Computed values

According to CHGNet 0.3.0 (machine-learned potential), a two-dimensional structure of BiSbTe3 has a mixing energy relative to isostructural Sb2Te3 and Bi2Te3 sheets of -15.08 meV/atom.